## a-InGaZnO (In:Ga:Zn = 5:1:6), O atom (bonded to 3 In and 1 Zn; 3.05 Å from the defect) at an O vacancy holding one H (charge -1; as H on metal; the missing O was bonded to 3 In and 1 Zn; nearest metals Zn at 1.7 Å, In at 1.9 Å, In at 2.7 Å, Zn at 3.1 Å and In at 3.2 Å)
r2SCAN results
remark: not checked against measurements; a learned potential made the glass; metals trap two of the electrons, and in HSE06 such forms are almost never as stable as charge +1; without the cell's charged background, about 0.2 eV higher per unit of positive charge; with the core hole its sign may differ
initial-state O 1s binding-energy shift (relative to its element's mean in the defect-free film): -0.15 eV
initial-state O 1s binding-energy shift (relative to the same atom without the defect): -0.13 eV

## a-Ga-Zn-O (cation ratio Ga:Zn = 5:1), O atom (bonded to 3 Ga; 3.82 Å from the defect) at an O vacancy holding one H (charge +1; as H on metal; the missing O was bonded to 3 Ga; nearest metals Ga at 1.6 Å, Ga at 2.0 Å, Ga at 3.0 Å, Ga at 3.1 Å and Zn at 3.3 Å)
r2SCAN results
remark: not checked against measurements; a learned potential made the glass; includes a lasting rearrangement of the glass; without the cell's charged background, about 0.2 eV higher per unit of positive charge; with the core hole its sign may differ
initial-state O 1s binding-energy shift (relative to its element's mean in the defect-free film): 0.65 eV
initial-state O 1s binding-energy shift (relative to the same atom without the defect): -0.09 eV

## a-InGaZnO4 (low density, 4.75 g/cc), O atom (neighbours In at 2.08 Å (which has 4 O), In at 2.10 Å (4 O), In at 2.17 Å (5 O); 2.58 Å from the defect) at an O vacancy holding one H (charge +1; as H on metal; the missing O was bonded to 2 In and 1 Ga; nearest metals Ga at 1.7 Å, In at 2.2 Å, In at 2.3 Å, Ga at 3.0 Å and Zn at 3.1 Å)
r2SCAN results
remark: not checked against measurements; a learned potential made the glass; without the cell's charged background, about 0.2 eV higher per unit of positive charge; with the core hole its sign may differ
initial-state O 1s binding-energy shift (relative to its element's mean in the defect-free film): 0.30 eV
initial-state O 1s binding-energy shift (relative to the same atom without the defect): 0.50 eV

## glassy Ga2O3, O atom (bonded to 3 Ga; 3.70 Å from the defect) at interstitial H (charge -1; as a hydroxyl; nearest metals Ga at 2.4 Å, Ga at 2.6 Å, Ga at 2.6 Å, Ga at 2.7 Å and Ga at 2.8 Å)
r2SCAN results
remark: not checked against measurements; a learned potential made the glass; metals trap two of the electrons; includes a lasting rearrangement of the glass; without the cell's charged background, about 0.2 eV higher per unit of positive charge; with the core hole its sign may differ
initial-state O 1s binding-energy shift (relative to its element's mean in the defect-free film): 0.19 eV
initial-state O 1s binding-energy shift (relative to the same atom without the defect): 0.39 eV

## a-Ga-Zn-O (cation ratio Ga:Zn = 2:1), O atom (bonded to 3 Ga; 3.73 Å from the defect) at interstitial H (charge -1; as a hydroxyl; nearest metals Ga at 2.5 Å, Ga at 2.5 Å, Ga at 2.6 Å, Ga at 3.0 Å and Ga at 3.1 Å)
r2SCAN results
remark: not checked against measurements; a learned potential made the glass; metals trap two of the electrons; includes a lasting rearrangement of the glass; without the cell's charged background, about 0.2 eV higher per unit of positive charge; with the core hole its sign may differ
initial-state O 1s binding-energy shift (relative to its element's mean in the defect-free film): -0.10 eV
initial-state O 1s binding-energy shift (relative to the same atom without the defect): -0.47 eV

## a-Ga-Zn-O (cation ratio Ga:Zn = 1:5), O atom (bonded to 4 Zn; 3.50 Å from the defect) at interstitial H (charge -1; as a hydroxyl; nearest metals Zn at 2.3 Å, Zn at 2.5 Å, Zn at 2.8 Å, Zn at 3.0 Å and Zn at 3.4 Å)
r2SCAN results
remark: not checked against measurements; a learned potential made the glass; metals trap two of the electrons, and in HSE06 such forms are almost never as stable as charge +1; includes a lasting rearrangement of the glass; without the cell's charged background, about 0.2 eV higher per unit of positive charge; with the core hole its sign may differ
initial-state O 1s binding-energy shift (relative to its element's mean in the defect-free film): -0.01 eV
initial-state O 1s binding-energy shift (relative to the same atom without the defect): -0.06 eV

## a-InGaZnO (In:Ga:Zn = 2:1:2), O atom (bonded to 1 In and 3 Zn; 2.87 Å from the defect) at interstitial H (charge -1; as H on metal; nearest metals Ga at 1.7 Å, In at 1.8 Å, Zn at 3.0 Å, In at 3.0 Å and Zn at 3.1 Å)
r2SCAN results
remark: not checked against measurements; a learned potential made the glass; usually not the lowest form at this charge; includes a lasting rearrangement of the glass; without the cell's charged background, about 0.2 eV higher per unit of positive charge; with the core hole its sign may differ
initial-state O 1s binding-energy shift (relative to its element's mean in the defect-free film): 0.33 eV
initial-state O 1s binding-energy shift (relative to the same atom without the defect): -0.09 eV

## a-In-Zn-O (cation ratio In:Zn = 1:2), O atom (bonded to 4 Zn; 3.22 Å from the defect) at interstitial H (charge -1; as a hydroxyl; nearest metals Zn at 2.5 Å, Zn at 2.5 Å, In at 2.7 Å, In at 2.9 Å and Zn at 3.0 Å)
r2SCAN results
remark: not checked against measurements; a learned potential made the glass; it may ionize in a larger cell; metals trap two of the electrons, and in HSE06 such forms are almost never as stable as charge +1; includes a lasting rearrangement of the glass; without the cell's charged background, about 0.2 eV higher per unit of positive charge; with the core hole its sign may differ
initial-state O 1s binding-energy shift (relative to its element's mean in the defect-free film): -0.43 eV
initial-state O 1s binding-energy shift (relative to the same atom without the defect): -0.59 eV

## a-In-Zn-O (cation ratio In:Zn = 1:1), O atom (bonded to 4 Zn; 3.35 Å from the defect) at an O vacancy (charge 0; the missing O was bonded to 1 In and 2 Zn; nearest metals Zn at 1.4 Å, Zn at 1.7 Å, In at 1.9 Å, Zn at 3.4 Å and Zn at 3.5 Å)
r2SCAN results
remark: not checked against measurements; a learned potential made the glass; with the core hole its sign may differ
initial-state O 1s binding-energy shift (relative to its element's mean in the defect-free film): 0.06 eV
initial-state O 1s binding-energy shift (relative to the same atom without the defect): 0.00 eV

## amorphous In-Ga oxide (In:Ga = 1:5), O atom (bonded to 3 Ga; 2.64 Å from the defect) at an O vacancy holding one H (charge -1; as H on metal; the missing O was bonded to 3 Ga; nearest metals Ga at 1.4 Å, Ga at 1.9 Å, Ga at 2.0 Å, Ga at 3.2 Å and Ga at 3.5 Å)
r2SCAN results
remark: not checked against measurements; a learned potential made the glass; metals trap two of the electrons, and in HSE06 such forms are almost never as stable as charge +1; without the cell's charged background, about 0.2 eV higher per unit of positive charge; with the core hole its sign may differ
initial-state O 1s binding-energy shift (relative to its element's mean in the defect-free film): -0.05 eV
initial-state O 1s binding-energy shift (relative to the same atom without the defect): -0.19 eV

## amorphous In-Ga oxide (In:Ga = 1:2), O atom (bonded to 2 In and 1 Ga; 2.11 Å from the defect) at an O vacancy (charge +2; the missing O was bonded to 1 In and 2 Ga; nearest metals In at 2.1 Å, Ga at 2.2 Å, Ga at 2.4 Å, Ga at 3.0 Å and Ga at 3.7 Å)
r2SCAN results
remark: not checked against measurements; a learned potential made the glass; includes a lasting rearrangement of the glass; without the cell's charged background, about 0.2 eV higher per unit of positive charge; with the core hole its sign may differ
initial-state O 1s binding-energy shift (relative to its element's mean in the defect-free film): 0.48 eV
initial-state O 1s binding-energy shift (relative to the same atom without the defect): 0.95 eV

## a-Ga-Zn-O (cation ratio Ga:Zn = 1:1), O atom (bonded to 1 Ga and 2 Zn; 3.80 Å from the defect) at interstitial H (charge -1; as a hydroxyl; nearest metals Zn at 2.2 Å, Zn at 2.4 Å, Ga at 2.5 Å, Ga at 3.0 Å and Ga at 3.0 Å)
r2SCAN results
remark: not checked against measurements; a learned potential made the glass; metals trap two of the electrons; includes a lasting rearrangement of the glass; without the cell's charged background, about 0.2 eV higher per unit of positive charge; with the core hole its sign may differ
initial-state O 1s binding-energy shift (relative to its element's mean in the defect-free film): -0.03 eV
initial-state O 1s binding-energy shift (relative to the same atom without the defect): 0.34 eV

## a-InGaZnO (In:Ga:Zn = 1:3:2), O atom (bonded to 1 In and 2 Zn; 3.27 Å from the defect) at an O vacancy (charge +2; the missing O was bonded to 2 In, 1 Ga and 1 Zn; nearest metals Zn at 2.2 Å, In at 2.3 Å, In at 2.3 Å, Ga at 2.9 Å and Ga at 3.2 Å)
r2SCAN results
remark: not checked against measurements; a learned potential made the glass; without the cell's charged background, about 0.2 eV higher per unit of positive charge; with the core hole its sign may differ
initial-state O 1s binding-energy shift (relative to its element's mean in the defect-free film): -0.55 eV
initial-state O 1s binding-energy shift (relative to the same atom without the defect): 0.44 eV

## a-InGaZnO (In:Ga:Zn = 2:1:3), O atom (bonded to 1 In, 1 Ga and 2 Zn; 3.94 Å from the defect) at interstitial H (charge +1; as a hydroxyl; nearest metals In at 2.4 Å, Zn at 2.4 Å, Zn at 2.5 Å, Zn at 2.6 Å and Zn at 2.7 Å)
r2SCAN results
remark: not checked against measurements; a learned potential made the glass; without the cell's charged background, about 0.2 eV higher per unit of positive charge; with the core hole its sign may differ
initial-state O 1s binding-energy shift (relative to its element's mean in the defect-free film): 0.54 eV
initial-state O 1s binding-energy shift (relative to the same atom without the defect): 0.47 eV

## a-In-Ga-O (cation ratio In:Ga = 3:1), O atom (bonded to 3 In and 1 Ga; 2.94 Å from the defect) at an O vacancy holding one H (charge +1; as H on metal; the missing O was bonded to 4 In; nearest metals In at 2.0 Å, In at 2.2 Å, In at 2.4 Å, In at 2.6 Å and In at 3.3 Å)
r2SCAN results
remark: not checked against measurements; a learned potential made the glass; without the cell's charged background, about 0.2 eV higher per unit of positive charge; with the core hole its sign may differ
initial-state O 1s binding-energy shift (relative to its element's mean in the defect-free film): 0.65 eV
initial-state O 1s binding-energy shift (relative to the same atom without the defect): 0.06 eV

## a-InGaZnO (In:Ga:Zn = 2:3:1), O atom (bonded to 3 Ga; 1.97 Å from the defect) at an O vacancy holding two H (charge +2; as one H on metal and a hydroxyl; the missing O was bonded to 2 In and 2 Ga; nearest metals Ga at 1.9 Å, Ga at 2.4 Å, In at 2.5 Å, In at 3.0 Å and In at 3.4 Å)
r2SCAN results
remark: not checked against measurements; a learned potential made the glass; without the cell's charged background, about 0.2 eV higher per unit of positive charge; with the core hole its sign may differ
initial-state O 1s binding-energy shift (relative to its element's mean in the defect-free film): 0.89 eV
initial-state O 1s binding-energy shift (relative to the same atom without the defect): 0.23 eV

## amorphous In-Ga-Zn oxide (In:Ga:Zn = 1:3:6), O atom (bonded to 1 Ga and 3 Zn; 3.99 Å from the defect) at interstitial H (charge -1; as a hydroxyl; nearest metals Zn at 2.4 Å, Ga at 2.4 Å, Zn at 2.5 Å, Zn at 2.6 Å and Ga at 2.6 Å)
r2SCAN results
remark: not checked against measurements; a learned potential made the glass; metals trap two of the electrons, and in HSE06 such forms are almost never as stable as charge +1; includes a lasting rearrangement of the glass; without the cell's charged background, about 0.2 eV higher per unit of positive charge; with the core hole its sign may differ
initial-state O 1s binding-energy shift (relative to its element's mean in the defect-free film): 0.70 eV
initial-state O 1s binding-energy shift (relative to the same atom without the defect): 0.60 eV

## glassy In2O3, O atom (bonded to 4 In; 2.75 Å from the defect) at an O vacancy holding two H (charge 0; as two H on metals; the missing O was bonded to 4 In; nearest metals In at 2.1 Å, In at 2.2 Å, In at 2.4 Å, In at 2.9 Å and In at 3.9 Å)
r2SCAN results
remark: not checked against measurements; a learned potential made the glass; with the core hole its sign may differ
initial-state O 1s binding-energy shift (relative to its element's mean in the defect-free film): 0.82 eV
initial-state O 1s binding-energy shift (relative to the same atom without the defect): 0.37 eV

## a-InGaZnO (In:Ga:Zn = 1:1:4), O atom (bonded to 1 In, 1 Ga and 1 Zn; 3.33 Å from the defect) at interstitial H (charge +1; as a hydroxyl; nearest metals Zn at 2.4 Å, Ga at 2.4 Å, Zn at 2.6 Å, In at 2.7 Å and Ga at 2.8 Å)
r2SCAN results
remark: not checked against measurements; a learned potential made the glass; includes a lasting rearrangement of the glass; without the cell's charged background, about 0.2 eV higher per unit of positive charge; with the core hole its sign may differ
initial-state O 1s binding-energy shift (relative to its element's mean in the defect-free film): -0.17 eV
initial-state O 1s binding-energy shift (relative to the same atom without the defect): -0.04 eV

## a-Ga-Zn-O (cation ratio Ga:Zn = 1:2), O atom (bonded to 2 Ga and 1 Zn; to 2 Ga and 2 Zn without the defect; 3.07 Å from the defect) at an O vacancy (charge 0; the missing O was bonded to 4 Zn; nearest metals Zn at 1.4 Å, Zn at 1.4 Å, Zn at 1.7 Å, Zn at 3.1 Å and Zn at 3.4 Å)
r2SCAN results
remark: not checked against measurements; a learned potential made the glass; with the core hole its sign may differ
initial-state O 1s binding-energy shift (relative to its element's mean in the defect-free film): -0.35 eV
initial-state O 1s binding-energy shift (relative to the same atom without the defect): -0.37 eV

## a-In-Zn-O (cation ratio In:Zn = 2:1), O atom (bonded to 4 In; 3.53 Å from the defect) at an O vacancy (charge +2; the missing O was bonded to 2 In and 2 Zn; nearest metals Zn at 2.0 Å, In at 2.2 Å, Zn at 2.3 Å, In at 2.4 Å and In at 3.6 Å)
r2SCAN results
remark: not checked against measurements; a learned potential made the glass; includes a lasting rearrangement of the glass; without the cell's charged background, about 0.2 eV higher per unit of positive charge; with the core hole its sign may differ
initial-state O 1s binding-energy shift (relative to its element's mean in the defect-free film): 0.30 eV
initial-state O 1s binding-energy shift (relative to the same atom without the defect): -0.06 eV

## a-InGaZnO (In:Ga:Zn = 5:1:3), O atom (bonded to 2 In, 1 Ga and 1 Zn; 3.59 Å from the defect) at interstitial H (charge -1; as a hydroxyl; nearest metals Ga at 2.3 Å, Zn at 2.4 Å, In at 2.7 Å, Zn at 2.8 Å and In at 2.9 Å)
r2SCAN results
remark: not checked against measurements; a learned potential made the glass; it may ionize in a larger cell; metals trap two of the electrons, and in HSE06 such forms are almost never as stable as charge +1; includes a lasting rearrangement of the glass; without the cell's charged background, about 0.2 eV higher per unit of positive charge; with the core hole its sign may differ
initial-state O 1s binding-energy shift (relative to its element's mean in the defect-free film): -0.03 eV
initial-state O 1s binding-energy shift (relative to the same atom without the defect): -0.09 eV

## a-In-Ga-O (cation ratio In:Ga = 2:1), O atom (bonded to 3 In and 2 Ga; 3.26 Å from the defect) at an O vacancy holding one H (charge -1; as H on metal; the missing O was bonded to 2 In and 2 Ga; nearest metals In at 1.9 Å, Ga at 1.9 Å, Ga at 2.1 Å, In at 2.6 Å and Ga at 3.5 Å)
r2SCAN results
remark: not checked against measurements; a learned potential made the glass; metals trap two of the electrons, and in HSE06 such forms are almost never as stable as charge +1; without the cell's charged background, about 0.2 eV higher per unit of positive charge; with the core hole its sign may differ
initial-state O 1s binding-energy shift (relative to its element's mean in the defect-free film): 0.02 eV
initial-state O 1s binding-energy shift (relative to the same atom without the defect): -0.10 eV

## a-In-Zn-O (cation ratio In:Zn = 1:5), O atom (bonded to 4 Zn; 3.30 Å from the defect) at an O vacancy holding one H (charge -1; as H on metal; the missing O was bonded to 1 In and 3 Zn; nearest metals Zn at 1.6 Å, Zn at 1.9 Å, In at 2.1 Å, Zn at 2.5 Å and Zn at 3.1 Å)
r2SCAN results
remark: not checked against measurements; a learned potential made the glass; it may ionize in a larger cell; metals trap two of the electrons, and in HSE06 such forms are almost never as stable as charge +1; without the cell's charged background, about 0.2 eV higher per unit of positive charge; with the core hole its sign may differ
initial-state O 1s binding-energy shift (relative to its element's mean in the defect-free film): -0.52 eV
initial-state O 1s binding-energy shift (relative to the same atom without the defect): -0.12 eV

## a-In-Zn-O (cation ratio In:Zn = 5:1), O atom (bonded to 3 In and 1 Zn; 3.92 Å from the defect) at two interstitial H from a split H2 (charge 0; as one H on metal and a hydroxyl; the metals nearest to either H are In at 1.8 Å, Zn at 2.3 Å, Zn at 2.4 Å, In at 2.8 Å and In at 2.8 Å)
r2SCAN results
remark: not checked against measurements; a learned potential made the glass; with the core hole its sign may differ
initial-state O 1s binding-energy shift (relative to its element's mean in the defect-free film): 0.50 eV
initial-state O 1s binding-energy shift (relative to the same atom without the defect): -0.12 eV

## amorphous In-Ga-Zn oxide (In:Ga:Zn = 1:2:1), O atom (bonded to 1 In and 2 Ga; to 2 In and 2 Ga without the defect; 2.82 Å from the defect) at an O vacancy (charge 0; the missing O was bonded to 2 Ga and 2 Zn; nearest metals Ga at 1.3 Å, Zn at 1.8 Å, Zn at 2.0 Å, Ga at 2.4 Å and Ga at 3.2 Å)
r2SCAN results
remark: not checked against measurements; a learned potential made the glass; includes a lasting rearrangement of the glass; with the core hole its sign may differ
initial-state O 1s binding-energy shift (relative to its element's mean in the defect-free film): 0.25 eV
initial-state O 1s binding-energy shift (relative to the same atom without the defect): 0.17 eV

## amorphous In-Zn oxide (In:Zn = 1:3), O atom (bonded to 1 In and 3 Zn; 3.77 Å from the defect) at interstitial H (charge -1; as a hydroxyl; nearest metals In at 2.4 Å, In at 2.5 Å, Zn at 2.6 Å, Zn at 2.8 Å and In at 3.0 Å)
r2SCAN results
remark: not checked against measurements; a learned potential made the glass; it may ionize in a larger cell; metals trap two of the electrons, and in HSE06 such forms are almost never as stable as charge +1; without the cell's charged background, about 0.2 eV higher per unit of positive charge; with the core hole its sign may differ
initial-state O 1s binding-energy shift (relative to its element's mean in the defect-free film): -0.01 eV
initial-state O 1s binding-energy shift (relative to the same atom without the defect): 0.04 eV

## a-InGaZnO (In:Ga:Zn = 3:2:1), O atom (bonded to 3 In and 1 Ga; 3.97 Å from the defect) at interstitial H (charge -1; as a hydroxyl; nearest metals Ga at 2.3 Å, Zn at 2.6 Å, In at 2.7 Å, Ga at 2.7 Å and Ga at 3.0 Å)
r2SCAN results
remark: not checked against measurements; a learned potential made the glass; it may ionize in a larger cell; metals trap two of the electrons, and in HSE06 such forms are almost never as stable as charge +1; without the cell's charged background, about 0.2 eV higher per unit of positive charge; with the core hole its sign may differ
initial-state O 1s binding-energy shift (relative to its element's mean in the defect-free film): 0.45 eV
initial-state O 1s binding-energy shift (relative to the same atom without the defect): 0.20 eV

## amorphous In-Ga oxide (In:Ga = 1:1), O atom (bonded to 2 In and 2 Ga; 2.72 Å from the defect) at an O vacancy holding two H (charge +2; as one H on metal and a hydroxyl; the missing O was bonded to 3 Ga; nearest metals Ga at 1.9 Å, Ga at 2.0 Å, Ga at 2.4 Å, In at 3.3 Å and Ga at 3.3 Å)
r2SCAN results
remark: not checked against measurements; a learned potential made the glass; without the cell's charged background, about 0.2 eV higher per unit of positive charge; with the core hole its sign may differ
initial-state O 1s binding-energy shift (relative to its element's mean in the defect-free film): 0.28 eV
initial-state O 1s binding-energy shift (relative to the same atom without the defect): 0.09 eV